First-principles data

bare Pnma-NiSi(010) (shortest cell edge along b), Si atom (in SiH2; bonded to 2 H, and to 2 Si and Ni of the surface) of reacted SiH3 (split into SiH2 (on Ni and Si) and H (on Si)), surface coverage 0.89 nm⁻²
functional: r2SCAN+rVV10
remark: the thin slab distorts; the surface is metastable, as it has a lower form; other products may be lower
minimum Si–H bond length: 1.49 angstrom
length of the longest silicon–hydrogen bond: 1.60 angstrom
shortest bond length Si-Si (to the surface): 2.29 Å
longest bond length Si-Si (to the surface): 2.35 Å
distance from adsorbate Si to the bonded surface Ni atom: 2.52 angstrom
z − z(top heavy atom of the adsorbate-free surface): 1.5 angstrom

amorphous Al2O3 surface at a coverage of 7.2 F atoms per nm², Si atom (bonded to 3 H and N) of intact adsorbed SiH3(NiPr2), surface coverage 0.90 nm⁻²
functional: r2SCAN+rVV10
remark: one small patch, and a learned potential made the glass; the surface is metastable, as it has a lower form; a bond of the surface opens
minimum Si–H bond length: 1.47 angstrom
length of the longest silicon–hydrogen bond: 1.48 angstrom
Si–N bond length: 1.81 angstrom
z − z(top heavy atom of the adsorbate-free surface): 0.7 angstrom

bare GaAs(110), Si atom (in ClH2Si; bonded to 2 H and Cl, and to As of the surface) of reacted SiH2Cl2 (split into ClH2Si (on As) and Cl (on Ga)), coverage 0.74 per nm²
functional: r2SCAN+rVV10
remark: other products may be lower
minimum Si–H bond length: 1.48 angstrom
length of the longest silicon–hydrogen bond: 1.49 angstrom
Si–Cl bond length: 2.08 angstrom
distance from adsorbate Si to the bonded surface As atom: 2.33 angstrom
z − z(top heavy atom of the adsorbate-free surface): 1.4 angstrom

amorphous HfO2 with 6.7 OH per nm², Si atom (bonded to 3 H and N) of intact adsorbed SiH3(NiPr2), coverage 0.84 per nm²
functional: r2SCAN+rVV10
remark: one small patch, and a learned potential made the glass
minimum Si–H bond length: 1.48 angstrom
length of the longest silicon–hydrogen bond: 1.51 angstrom
Si–N bond length: 1.71 angstrom
z − z(top heavy atom of the adsorbate-free surface): -0.8 angstrom

amorphous SiO2 with 4.1 OH groups/nm², Si atom (in H2ISi; bonded to 2 H and I, and to O of the surface) of the adsorbed product of the step O-H* + SiH2I2 → O-SiH2I* + HI, surface coverage 0.69 nm⁻²
functional: r2SCAN+rVV10
remark: one small patch, and a learned potential made the glass; the surface is metastable, as it has a lower form; the product may have lower forms
minimum Si–H bond length: 1.47 angstrom
length of the longest silicon–hydrogen bond: 1.48 angstrom
Si–I bond length: 2.46 angstrom
distance from adsorbate Si to the bonded surface O atom: 1.62 angstrom
z − z(top heavy atom of the adsorbate-free surface): 0.4 angstrom

gaseous bis(tert-butylamino)silane (SiH2(NHtBu)2), Si atom (bonded to 2 H and 2 N), isolated gas-phase molecule
functional: r2SCAN+rVV10
minimum Si–H bond length: 1.48 angstrom
length of the longest silicon–hydrogen bond: 1.49 angstrom
minimum Si–N bond length: 1.71 angstrom
length of the longest silicon–nitrogen bond: 1.72 angstrom

(0001) surface of β-Si3N4 with NH2 and NH coverages of 6.0 and 6.0 nm⁻², Si atom (bonded to 2 H, and to N of the surface) of intact adsorbed SiH2, surface coverage 0.67 nm⁻²
functional: r2SCAN+rVV10
minimum Si–H bond length: 1.52 angstrom
length of the longest silicon–hydrogen bond: 1.53 angstrom
distance from adsorbate Si to the bonded surface N atom: 1.97 angstrom
z − z(top heavy atom of the adsorbate-free surface): 1.7 angstrom